Simulation summary

## amorphous oxide with a metal composition of In:Ga:Zn = 2:1:2, O atom (neighbours Ga at 1.80 Å (which has 4 O), In at 2.11 Å (5 O), In at 2.17 Å (5 O); 1.6 Å from the defect) at an O vacancy (charge +2; the missing O was bonded to 2 In, 1 Ga and 1 Zn; nearest metals Zn at 2.0 Å, Ga at 2.4 Å, In at 2.4 Å, In at 2.4 Å and Zn at 3.2 Å)
r2SCAN with a full core hole results
remark: such values missed their lab check; a learned potential made the glass; includes a lasting rearrangement of the glass
O K-edge absorption onset shift relative to the same atom without the defect: 0.15 eV
shift of the intensity-weighted mean energy of the O K-edge absorption vs. the same atom with the defect absent: 0.04 eV

## amorphous InGaZnO4, O atom (neighbours Ga at 1.93 Å (which has 4 O), Zn at 2.01 Å (5 O), Zn at 2.06 Å (4 O), In at 2.23 Å (6 O); 3.59 Å from the defect) at an O vacancy (charge +2; the missing O was bonded to 1 In and 3 Zn; nearest metals Zn at 2.0 Å, In at 2.2 Å, Zn at 2.4 Å, Zn at 2.7 Å and Zn at 3.3 Å)
r2SCAN with a full core hole results
remark: such values missed their lab check; a learned potential made the glass; includes a lasting rearrangement of the glass
O K-edge absorption onset shift relative to the same atom without the defect: 0.01 eV
shift of the intensity-weighted mean energy of the O K-edge absorption vs. the same atom with the defect absent: -0.03 eV